First-principles data

CaAl2Sb2O7 (R32), (10-11) surface by DFT (r2SCAN) => γ_surf 0.72 J/m2
C4H4N2 (Pnnm), (201) surface by r2SCAN+rVV10 => γ_surf 0.15 J/m2